| crystal | space group | case | theory | theoretical bandgap energy [eV] |
|---|---|---|---|---|
| Sr$_3$ZnO$_4$ | I$\bar{4}$2m | - | TASK | 4.1 |
| RbYLuF$_7$ | Amm2 | using the CsYLuF$_7$ cell parameters | HSE06 | 8.6 |
| W$_2$S$_3$Te | P3m1 | uniaxial [11$\bar{2}$0] strain of +1% | HSE06+D3(BJ) | 0.7 |
| In$_3$As$_2$Sb | P31m | - | GGA-PBEsol | 0.0 |